Q: What does GGA-PBEsol give for Sn3Hf3N8 (R3)?
A: The formation enthalpy is -0.7 eV/atom.

Task: estimate the PET-OMAD-S (machine-learned potential) result for alpha-Bi2Mg3 (P-3m1).
Answer: formation enthalpy -0.2 eV/atom
Experiment gives it a formation enthalpy of -155 kJ/mol, or -0.321 eV/atom (La2O3 type (D5_2), 298 K).